Calculated properties

r2SCAN+SOC gives LaAuSeTe (space group R-3m) an average volume per atom of 30.5 Å³/atom. DFT (PBEsol) predicts that FrBiCl6 (space group R-3) (remark: doubtful) has an average electron effective mass of 1.03 m_e. LAK gives Ag2CdGeSeTe3 (space group Cm) a calculated minimum direct band gap of 0.298 eV. r2SCAN+rVV10 gives Ti2AgH2 (space group I4/mmm) an average volume per atom of 10.9 Å³/atom. DFT (LDA) predicts that Hf3ZrCN3 (space group Pm-3m) ((110) in-plane biaxial strain of +1.6%) has a calculated E_gap of 0.00 eV. SOGGA11 predicts that WNb2Si2 (space group P4/mbm) has an E_form of -0.41 eV atom⁻¹. DD-PBE0 gives BaCaS2 (space group R-3m) a calculated minimum direct band gap of 4.039 eV. PET-OMat-S (machine-learned potential) gives BeLi2SnS4 (space group I-4) a lowest optical phonon frequency at Γ (imaginary shown as negative) of 119.4 cm^-1.